formula	space group	theory	result
Hf₂Co₂Si (hafnium cobalt silicide)	No. 65	r2SCAN meta-GGA	Hf 5d contribution to N(EF) in states per eV per Hf atom 0.70; Co 3d contribution to N(EF) in states per eV per Co atom 0.58; Si 3p contribution to N(EF) in states per eV per Si atom 0.37
NiPd6Sb	C2/m	r2SCAN meta-GGA	Ni 3d contribution to N(EF) in states per eV per Ni atom 0.62; Pd 4d contribution to N(EF) in states per eV per Pd atom 0.29; Sb 5s contribution to N(EF) in states per eV per Sb atom 0.062; Sb 5p contribution to N(EF) in states per eV per Sb atom 0.33
CaY₃Te₄ (calcium yttrium telluride)	No. 65	r²SCAN+rVV10	Ca 3d contribution to N(EF) in states per eV per Ca atom 0.30; Y 4d contribution to N(EF) in states per eV per Y atom 1.05; Te 5s contribution to N(EF) in states per eV per Te atom 0.006; Te 5p contribution to N(EF) in states per eV per Te atom 0.074
WRh₆Sb (tungsten rhodium antimonide)	No. 123	r2SCAN meta-GGA	W 5d contribution to N(EF) in states per eV per W atom 0.15; Rh 4d contribution to N(EF) in states per eV per Rh atom 0.51; Sb 5s contribution to N(EF) in states per eV per Sb atom 0.005; Sb 5p contribution to N(EF) in states per eV per Sb atom 0.10
TcPt3	I4/mmm	r2SCAN meta-GGA	Tc 4d contribution to N(EF) in states per eV per Tc atom 0.91; Pt 5d contribution to N(EF) in states per eV per Pt atom 0.40
Ag₂AuSiTe₄	No. 121	r²SCAN+rVV10	Ag 4d contribution to N(EF) in states per eV per Ag atom 0.26; Au 5d contribution to N(EF) in states per eV per Au atom 0.45; Si 3p contribution to N(EF) in states per eV per Si atom 0.054; Te 5s contribution to N(EF) in states per eV per Te atom 0.006; Te 5p contribution to N(EF) in states per eV per Te atom 0.95
ScFeIn₅ intermetallic	No. 123	r2SCAN meta-GGA	Sc 3d contribution to N(EF) in states per eV per Sc atom 0.50; Fe 3d contribution to N(EF) in states per eV per Fe atom 0.68; In 5s contribution to N(EF) in states per eV per In atom 0.036; In 5p contribution to N(EF) in states per eV per In atom 0.16
3R-Ni₁₉Pr₅	-	r2SCAN meta-GGA	Pr 5d contribution to N(EF) in states per eV per Pr atom 0.37; Ni 3d contribution to N(EF) in states per eV per Ni atom 0.65
Ni₆PtSb (nickel platinum antimonide)	No. 187	r2SCAN meta-GGA	Ni 3d contribution to N(EF) in states per eV per Ni atom 1.52; Pt 5d contribution to N(EF) in states per eV per Pt atom 0.90; Sb 5s contribution to N(EF) in states per eV per Sb atom 0.069; Sb 5p contribution to N(EF) in states per eV per Sb atom 0.31
Y₂CuAuGe₂ (yttrium copper gold germanide)	No. 156	r2SCAN meta-GGA	Y 4d contribution to N(EF) in states per eV per Y atom 0.27; Cu 3d contribution to N(EF) in states per eV per Cu atom 0.049; Au 5d contribution to N(EF) in states per eV per Au atom 0.034; Ge 4s contribution to N(EF) in states per eV per Ge atom 0.004; Ge 4p contribution to N(EF) in states per eV per Ge atom 0.068
elemental iron	No. 227	r2SCAN meta-GGA	Fe 3d contribution to N(EF) in states per eV per Fe atom 0.13
Ni8GeP2	Immm	r2SCAN meta-GGA	Ni 3d contribution to N(EF) in states per eV per Ni atom 0.62; Ge 4s contribution to N(EF) in states per eV per Ge atom 0.036; Ge 4p contribution to N(EF) in states per eV per Ge atom 0.32; P 3p contribution to N(EF) in states per eV per P atom 0.35
Sc₈FeBi₂ intermetallic	No. 71	r2SCAN meta-GGA	Sc 3d contribution to N(EF) in states per eV per Sc atom 0.84; Fe 3d contribution to N(EF) in states per eV per Fe atom 0.37; Bi 6s contribution to N(EF) in states per eV per Bi atom 0.009; Bi 6p contribution to N(EF) in states per eV per Bi atom 0.097
PtZn5	Cmmm	r2SCAN meta-GGA	Pt 5d contribution to N(EF) in states per eV per Pt atom 0.15; Zn 3d contribution to N(EF) in states per eV per Zn atom 0.006
LaCu4GeP2	P4/nmm	r2SCAN meta-GGA	La 5d contribution to N(EF) in states per eV per La atom 0.28; La 4f contribution to N(EF) in states per eV per La atom 0.14; Cu 3d contribution to N(EF) in states per eV per Cu atom 0.11; Ge 4s contribution to N(EF) in states per eV per Ge atom 0.032; Ge 4p contribution to N(EF) in states per eV per Ge atom 0.58; P 3p contribution to N(EF) in states per eV per P atom 0.18
LaNiGa intermetallic	No. 62	r2SCAN meta-GGA	La 5d contribution to N(EF) in states per eV per La atom 0.62; La 4f contribution to N(EF) in states per eV per La atom 0.080; Ni 3d contribution to N(EF) in states per eV per Ni atom 0.50; Ga 4s contribution to N(EF) in states per eV per Ga atom 0.023; Ga 4p contribution to N(EF) in states per eV per Ga atom 0.50